Calculated properties

barium-doped HfO2, monoclinic P21/c polymorph, 9.38% cation-site substitution, 4.69% of O sites vacant as compensation, fully relaxed, single Hf29Ba3O61 SQS; PBEsol (remark: not checked against measurements); shortest edge length of the pseudo-cubic unit cell: 5.118 Å; intermediate-length cell edge in the pseudocubic setting: 5.225 Å; longest cell edge in the pseudocubic setting: 5.328 Å
amorphous InGaZnO4 with 6.9 OH groups/nm², N atom (in C8H25N4Sn; bonded to H, 2 C and Sn; donating an H bond to O) of reacted Sn(NMe2)4 (turned into C8H25N4Sn (with H from the slab, on Ga and O)), θ = 0.86 nm⁻²; r²SCAN+rVV10 (remark: one small patch, and a learned potential made the glass; the surface is metastable, as it has a lower form; other products may be lower); N-H bond distance: 1.07 Å; N-C bond distance: 1.48 Å; N-Sn bond distance: 2.22 Å; H-to-acceptor separation in the H bond donated to oxygen: 1.58 Å; z − z(top heavy atom of the adsorbate-free surface): 0.6 Å
TiSi [Pnma], Ni on Si's site; RPBE + defect scattering theory (remark: not checked against measurements; only the initial slope, as a whole at.% may add far less); orientationally averaged specific residual resistivity (dilute limit): 108 μΩ cm per at.%
bare Mo(110), surface Mo atom (bonded to 10 Mo, and to Zn of the adsorbate; level with the adsorbate-free surface's top heavy atom; one of 4 alike) beside the adsorbed product of the step ZnEt* → Zn* + Et* (earlier: ZnEt2 dissociates at its bond to Et), coverage 0.89 per nm²; r²SCAN+rVV10 (remark: the product may have lower forms); shortest Mo–Mo bond length: 2.64 Å; longest Mo-Mo bond distance: 3.26 Å; d(Mo–Zn_ads): 2.57 Å
amorphous SiO2 with 4.1 OH groups/nm², C atom (in a molecule with no bond to the surface; bonded to 3 H and C) of intact adsorbed EtSH, θ = 0.69 nm⁻²; r²SCAN ΔSCF on r²SCAN+rVV10 geometries (remark: its lab check passed, but had no case like this; one small patch, and a learned potential made the glass; the surface is metastable, as it has a lower form); C 1s binding energy (referenced to the vacuum level of the adsorbate-free surface, calibrated to one measured line): 290.09 eV
gold dialuminide (AuAl2) [#225], O bound to the Au vacancy, O coordinated by 3 Al; RPBE on rescaled r²SCAN geometries (remark: not checked against measurements); interstitial O–vacancy binding energy without zero-point correction (positive = attractive): 1.72 eV; O–vacancy binding energy (relative to interstitial O, positive for attraction, with r2SCAN ZPE correction): 1.72 eV
MgO [Fm-3m], Gd on Mg's site, charge +1, no free-carrier scattering, 1e20 defects/cm³; PBEsol (partly with r²SCAN force constants) + T-matrix and Boltzmann transport (remark: the same calculation in r2SCAN missed its lab check on dopants that give free carriers; the defect's scattering is probably a little low); phononic thermal conductivity kph at 200 K: 48.3 W/m-K; phononic thermal conductivity kph at 400 K: 28.2 W/m-K; phononic thermal conductivity kph at 600 K: 19.3 W/m-K
vacancy-compensated Mg-doped Pca2₁ Hf0.5Zr0.5O2, Mg on 3.12% of cation sites and vacancies on 1.56% of O sites, (001) film, biaxial strain ε = +1%, one quasi-random cation arrangement in a Zr16Hf15MgO63 cell; r2SCAN (remark: not checked against measurements); lattice parameter a: 5.310 Å; lattice parameter b: 5.100 Å; unit-cell edge c: 5.061 Å
Ru(0001) with its terrace covered by 8.9 O per nm², etch step *RuO3 + *O → RuO4(g) (the Ru is an adatom, and takes O from the terrace), surface unit cell of 1.01 nm²; transition-state theory on rev-vdW-DF2//r²SCAN+rVV10 (remark: not checked against measurements; a higher saddle may lie on the way; a lower path may exist; the products lie above the transition state); log10[k(25 °C)/s⁻¹] for crossing the barrier: -5.6; log10[k(250 °C)/s⁻¹] for crossing the barrier: 2.3; log10[k(600 °C)/s⁻¹] for crossing the barrier: 6.5
neutral C atom interacting with a neutral Zr atom in vacuum, spin-polarized (unrestricted), lowest state found; scalar-relativistic LDA (remark: unlike r2SCAN's); excess of α over β electrons at an interatomic distance of 0.35 Å: 2; excess of α over β electrons at an interatomic distance of 0.5 Å: 2; excess of α over β electrons at an interatomic distance of 0.6 Å: 2; excess of α over β electrons at an interatomic distance of 1 Å: 0.00
interstitial H in amorphous In-Zn oxide (In:Zn = 1:2), 156-atom sample no. 3; HSE06 (relaxed in HSE06) + transition-state theory with r²SCAN prefactors (remark: a learned potential made the glass; the activation energy is too high, to judge by measurements); activation energy for defect diffusion (charge +1, 100–400 °C): 1.46 eV; log10 D0 (cm²/s), q = +1, 100–400 °C: -0.3
near-interfacial V_O in an amorphous Al2O3/InGaZn4O7 bilayer, both layers amorphous, 2.6 Å into the amorphous InGaZn4O7 from interface 2, total charge 0, reaction: the O vacancy + H2 → 2 H on its cations; HISS (remark: one path at one site in one model; not checked against measurements); transition-state energy relative to the isolated neutral site and gas-phase H2: 1.76 eV; energy of the final state with respect to the neutral site plus free H2: 0.21 eV